Computed values

tetragonal CuFeHf2 in P4/mmm
functional: r2SCAN
elastic constant C13: 120.0 GPa
elastic constant C33: 224.8 GPa
elastic constant C44: 63.54 GPa
Poisson's ratio (Hill average): 0.319
longitudinal speed of sound in a polycrystal: 4.450 km/s
transverse speed of sound in a polycrystal: 2.294 km/s

HfTi2Se6 in C2/m
functional: r2SCAN+rVV10
density of states within about 0.2 eV of the Fermi level: 0.126 states/eV per atom

tetragonal NiFe2Hf3 in I4/mmm, 56% unlike-species pairs, I4/mmm ordering
functional: PBEsol
formation energy: -0.36 eV per atom

MnCo5Ga6 in Cmmm
functional: PBEsol
formation energy: -0.28 eV per atom

ilmenite-type LiNbO3 in R-3, +2.25% uniaxial strain along [1-100]
functional: GLLB-SC
remark: doubtful
mean electron effective mass: 2.83 electron masses

Sc4CoNi3Ga8 in Cm
functional: r2SCAN
volume: 15.3 Å³ per atom

orthorhombic Ni4LaSi in Cmmm
functional: HSE06
density of states within about 0.2 eV of the Fermi level: 0.404 states/eV per atom

rhombohedral CdPd3Mg4 in R-3m, with the lattice vectors of Mg4Pd3Zn
functional: LDA
density of states within about 0.2 eV of the Fermi level: 0.352 states/eV per atom